Si(111) with singly terminated top-layer atoms (7.8 per nm² carrying I instead of H, any others keeping H), recoil ejection of SiI from the surface, recoil group: whole SiI, direction: outward normal, Si-Si bonds to surface: 3, depth of group's Si below highest atom: 2.45 Å, cell: 1.15 nm², temperature: 0 K by r2SCAN molecular dynamics (remark: not checked against measurements) => estimated asymptotic outward kinetic energy of Si for an initial recoil energy of 29.07 eV 1.36 eV